First-principles data

amorphous Si$_{2}$N$_{2}$O with 1.7 × 10¹⁴ NH$_{2}$/cm², 3.4 × 10¹⁴ OH/cm² and 3.4 × 10¹⁴ NH/cm², etch step (*NH)2(*O)SiF + HF(g) → (*NH)(*O)SiF2 + *NH2 (HF breaking the Si-N back bond), Si–F = 1.59 Å, Si–O = 1.64 Å and Si–N = 1.69/1.71 Å at the reacting Si before scission of its 1.71 Å bond, 1.18 nm² supercell
functional: r2SCAN+rVV10
remark: one patch of a glass that a learned potential made; one site of one small amorphous model; the surface is metastable, as it has a lower form
zero-point correction to the activation barrier (from the adsorbed state): -0.01 eV
zero-point correction to the transition-state energy (relative to the separated reactants): 0.06 eV
zero-point correction to the adsorption energy before reaction: 0.08 eV

one N2 molecule on free-standing monolayer h-BN with a four-atom hole (one N and its three neighbours) whose 6 rim atoms are replaced by O
functional: transition-state theory on RPBE-D3(0) on r2SCAN+rVV10 geometries
remark: not checked against measurements; rough, by a factor of ten or more; no tunnelling
log10 of the rate of crossing the barrier through the sheet in s⁻¹ (per opening, from the gas at 1 bar, 25 °C): -13.9
log10 of the rate of crossing the barrier through the sheet in s⁻¹ (per opening, from the gas at 1 bar, 400 °C): -3.4

C vacancy with N in place of Si beside it near the interface of SiO2 on the polar faces of 4H-SiC, depth 3.8 Å in the 4H-SiC, SiO$_{2}$ on Si-face (0001), interface 1
functional: HSE06
remark: one site in one model; the defect moves or rebonds away from this site
net spin moment (charge state -1): 2 μB
largest Hirshfeld spin of one atom, on C (charge state -1): 0.47 μB

dissociation of adsorbed Ir(CH$_{2}$CHCH) into adsorbed Ir and adsorbed CH$_{2}$CHCH on the mixed Al/Ir-terminated IrAl(110) surface
functional: rev-vdW-DF2
remark: this method puts whole depositions too far uphill
reaction energy (each species adsorbed separately): 0.93 eV

Lu- and Ta-codoped o-HfO$_{2}$ (Pca2₁), Lu at 6.25% and Ta at 6.25% of the cation sublattice, unstressed, one Hf$_{28}$Lu$_{2}$Ta$_{2}$O$_{64}$ SQS, +P to −P along the lowest unconstrained path located, 32 f.u. switched
functional: PBEsol
remark: not checked against measurements
switching barrier: 58.5 meV per formula unit

the reaction Ti(NH)I* → TiI* + NH* on N/Ti-terminated TiN(100)
functional: harmonic transition-state theory on optB88-vdW//rev-vdW-DF2
remark: the same calculation in rev-vdW-DF2 missed its lab check on barriers
log10 of the forward rate constant in s⁻¹ (200 °C): -14.2
log10 of the forward rate constant in s⁻¹ (300 °C): -9.5
log10 of the forward rate constant in s⁻¹ (400 °C): -6.2
log10 of the backward rate constant in s⁻¹ (300 °C, per site at unit coverages): 10.7

otherwise H-covered Si(001)-2×1, band of the wag of BH2 bonded to Ge and Si (mixed with the Ge-B stretch of BH2 bonded to Ge and Si; bend of SiH bonded to B and two Si; the lower in wavenumber of 2 such; one mode per cell) at the reacting site after the step BH3(g) → BH2* + H* (at the two atoms of one dimer (bare Si and bare Ge)), 2.4 nm² cell
functional: rev-vdW-DF2
remark: the product may have lower forms
harmonic wavenumber: 587 cm-1

clean RuAl(110) surface, O atom (in Cl2MoO2; bonded to Mo, and to Al and 2 Ru of the surface) of reacted MoO2Cl2 (split into Cl2MoO (on Al and Ru) and O (on Al and Ru)), 1.00 nm⁻² coverage
functional: r2SCAN ΔSCF on r2SCAN+rVV10 geometries
remark: its lab check passed, but had no case like this; other products may be lower
core-level O 1s binding energy (from the Fermi level, calibrated to one measured line): 530.07 eV

antipolar orthorhombic (Pbca) ZrO2 with Gd on 3.12% of the cation sites and Ta on 3.12% of the cation sites, stress-free, one quasi-random Zr30GdTaO64 cell
functional: HSE06 on r2SCAN+rVV10 geometries
remark: not checked against measurements; 4f levels left out
calculated band gap (counting any defect levels): 5.27 eV

gaseous GaS, name: gallium monosulfide
functional: B2GP-PLYP-D3(BJ)//ωB97X-D3(BJ)
remark: not checked against measurements
vertical ionization energy: 9.30 eV
adiabatic ionization energy: 8.86 eV
vertical electron affinity: 2.66 eV
anion vertical detachment energy: 2.71 eV

gas-phase dissociation Si(OH)2(OEt)2 → Si(OH)2(OEt) + OEt
functional: B2GP-PLYP-D3(BJ)//ωB97X-D3(BJ)
remark: not checked against measurements; a structure keeps a stray imaginary mode
bond dissociation energy at 0 K: 5.28 eV

strontium-doped tetragonal Hf$_{0.5}$Zr$_{0.5}$O$_{2}$ (space group P42/nmc) with Sr on 3.12% of its cation sites and compensating vacancies on 1.56% of its O sites, epitaxial constraint: polar phase (001), biaxial strain -1%, orientation of lowest energy for this phase, 1 SQS, Zr$_{16}$Hf$_{15}$SrO$_{63}$
functional: r2SCAN+rVV10
density: 8.175 g/cm³
effective polar phonon frequency: 178 cm-1

LaPt2Si2 (space group P4/nmm), r2SCAN structure
functional: r2SCAN + Boltzmann transport with a constant relaxation time
remark: this method missed its lab check on Hall coefficients for a constant mean free path; the mean Hall coefficient's sign depends on the scattering that is assumed; so anisotropic that a polycrystal's value can lie far from the mean
ordinary weak-field Hall coefficient at 295 K (negative if electron-like) (field along a): 0.685 ×10⁻¹⁰ m³/C
ordinary weak-field Hall coefficient at 295 K (negative if electron-like) (field along c): -0.573 ×10⁻¹⁰ m³/C
ordinary weak-field Hall coefficient at 295 K (negative if electron-like) (averaged over directions): 0.266 ×10⁻¹⁰ m³/C

gaseous Ge(OMe)4, name: tetramethoxygermane
functional: binary-encounter-Bethe (BEB) theory on Hartree-Fock orbitals with an ωB97M-V threshold
remark: not checked against measurements
peak total electron-impact ionization cross section: 19.7 Å²
electron energy at the peak of the ionization cross section: 85 eV

a-InGaZnO$_{4}$, O atom (bonded to 1 In and 2 Ga at 1.86 to 2.21 Å), quenched structure 1, no defects
functional: r2SCAN with semicore states
remark: such values missed their lab check; a learned potential made the glass
quadrupole coupling C_Q of ¹⁷O: 4.87 MHz

scandium (Sc) (space group P6$_{3}$/mmc, #194), (10$\bar{1}$1) coherent twin boundary
functional: LDA on r2SCAN geometries
remark: not checked against measurements
fault energy: 78.6 mJ/m²

solid Ga(C3H9As)Cl3 (C3H9As has SMILES C[As](C)C), molecular solid, space group: P21/m, formula units per primitive cell: 2
functional: rev-vdW-DF2
remark: this method missed its lab check on differences between like compounds
change in zero-point energy on sublimation: -3.8 kJ/mol

Al-doped rutile TiO$_{2}$ with 2 Al replacing Ti and 1 O vacancy per 16 formula units, lowest-energy configuration found, (101) film coherently strained to RuO$_{2}$, space group P1, ideal rutile axes
functional: PBEsol
remark: the same calculation in r2SCAN+rVV10 missed its lab check; the rutile cell can't hold a distortion that may lower it; for one orientation of the dopants; the cell is polar, so this may be a frozen ferroelectric's response; r2SCAN+rVV10 missed a lab check of how strain shifts anatase's soft mode; undoped rutile TiO2 comes out much too soft
soft-mode frequency along a: 79 cm-1
soft-mode frequency along b: 79 cm-1
soft-mode frequency along c: 43 cm-1
soft-mode share of the ionic permittivity along a: 0.42
soft-mode share of the ionic permittivity along b: 0.33
soft-mode share of the ionic permittivity along c: 0.91

Pt(CH$_{2}$)(CH$_{3}$)(CO)$_{2}$* on Si-terminated PtSi(011) (setting with b < a < c)
functional: optB88-vdW//rev-vdW-DF2
remark: the same calculation in rev-vdW-DF2 missed its lab check
formation energy (against Pt(s), CH4(g), H2O(g) and H2(g)): 4.47 eV

reaction 1/2 [RhCl3]2(g) + 3 SiH2Cl2(g) → Rh(s) + 3 SiHCl3(g) + 3/2 H2(g)
functional: ωB97M-V with measured sublimation enthalpies
remark: this method missed its lab check
reaction enthalpy at 298 K: -5.12 eV

the reaction COOH* → CO* + OH* on Ni/Si-terminated NiSi(010) (axes b < a < c)
functional: r2SCAN+rVV10//rev-vdW-DF2
remark: the same calculation in rev-vdW-DF2 missed its lab check; the saddle is mainly another motion than the bond's breaking
activation barrier from the adsorbed reactant: 0.75 eV

clean α-Al$_{2}$O$_{3}$(0001) surface, C atom (in C4H10AlO; bonded to 3 H and Al, and to Al of the surface) of reacted AlMe2(OiPr) (split into C4H10AlO (on Al and O) and CH3 (on Al)), 0.73 nm⁻² coverage
functional: PBEsol ΔSCF on r2SCAN+rVV10 geometries
remark: its lab check passed, but had no case like this; other products may be lower
core-level C 1s binding energy (from the vacuum level of the adsorbate-free surface, calibrated to one measured line): 289.83 eV

gas-phase reaction SiH3Me + HF → SiH3F + CH4
functional: transition-state theory on ωB97M-V//PBE0-D3(BJ)
remark: not checked against measurements; the barrier from the reactants' complex may be much higher
log10 of the rate per molecule in s⁻¹ under 100 Pa of the co-reactant (200 °C): -13.1
log10 of the rate per molecule in s⁻¹ under 100 Pa of the co-reactant (300 °C): -10.3
log10 of the rate per molecule in s⁻¹ under 100 Pa of the co-reactant (400 °C): -8.3

HCOOH(a) → COOH(a) + H(a) on the Ru(10$\bar{1}$1) facet
functional: rev-vdW-DF2
C-H distance in the transition state (breaking bond): 1.34 Å
magnitude of the transition state's imaginary frequency (rigid slab): 182 cm-1
net Bader charge on the adsorbate in the transition state: -0.67 e
zero-point correction to the forward barrier: -0.12 eV

an O vacancy near the interface of monoclinic HfO2(001) on amorphous SiO2, 5.9 Å into the monoclinic HfO2 from interface 2, at a site bonded to 3 Hf
functional: HISS
remark: one site in one model; shallow levels aren't counted
stable charge with the Fermi level at the VBM of monoclinic HfO2: 2 e
stable charge with the Fermi level at the CBM of monoclinic HfO2: -2 e

B–Ta pair (neutral atoms, isolated), lowest-energy spin-unrestricted solution found
functional: scalar-relativistic CCSD(T)
remark: unlike r2SCAN's
net number of unpaired spins (0.25 Å apart): 2
net number of unpaired spins (0.35 Å apart): 2
net number of unpaired spins (0.7 Å apart): 2
net number of unpaired spins (0.8 Å apart): 2
net number of unpaired spins (1.8 Å apart): 2

monoclinic HfO2 (space group P21/c), S on O's site, on the O site with 3 Hf neighbours at a mean 2.08 Å, net spin 0 μB at charge +6 and 1 μB at charge +5, in a metastable form at charge +6
functional: HISS
remark: it has rearranged away from the named sites; the same atoms are lower as another defect; one charge is never the lowest (negative U); an unsure charge correction; one vibration describes it poorly; such values missed their lab check
Huang Rhys factor (charge +6, from the geometry of charge +5): 67
effective phonon energy (charge +6, along the +6/+5 configuration coordinate): 37 meV
Huang Rhys factor (charge +5, from the geometry of charge +6): 74
effective phonon energy (charge +5, along the +6/+5 configuration coordinate): 36 meV

gas-phase negative ion formation via e⁻ + Nb(O)H → NbO + H⁻
functional: PBE0-D3(BJ)//ωB97X-D3(BJ)
remark: not checked against measurements
thermochemical threshold energy at 0 K: 2.00 eV

SiCl$_{2}$N(CH$_{3}$)$_{2}$/Mo$_{3}$Si(110) (Si-terminated)
functional: rev-vdW-DF2
longest Si-Cl bond length within the adsorbate: 2.20 Å

SiO$_{2}$ (amorphous, dried, strained exposed Si, 1.4 free OH/nm²), reaction aniline → NHPh* + H* (by N-H scission, opening one of the surface's Si-O bonds), 1.45 nm² surface unit cell
functional: ωB97M-V//r2SCAN+rVV10 with a CCSD(T) cluster correction
remark: not checked against measurements; one patch of a glass that a learned potential made; the slab has a lower form
reaction energy (from the separated reactants to the adsorbed products): -2.07 eV

substoichiometric polar Pca2_1 HfO$_{2}$ with uncompensated oxygen vacancies occupying 6.25% of the O sublattice, unclamped Hf$_{32}$O$_{60}$ supercell, homogeneous polarization inversion via centrosymmetric Pbcm, O shifting across the cation planes
functional: HSE06 on r2SCAN+rVV10 geometries
remark: not checked against measurements
switching barrier: 153.5 meV per formula unit

Ge–O bond scission in Ge(OH)F$_{2}$-OGe(OH)$_{3}$, a molecular model of GeO$_{2}$, via acidic hydrolysis with H$_{3}$O⁺ in water, 3 extra explicit H2O, [etchant] = 1 M, associative pathway
functional: ωB97M-V/C-PCM//B3LYP-D4
remark: this method missed its lab check; in ωB97M-V/SMD it lies below a neighboring minimum, so is no barrier from that side; probably too high, as the hydronium must stay beside the bond
Gibbs energy of the third transition state relative to the separated reactants (H transfer, 25 °C): 17.4 kJ/mol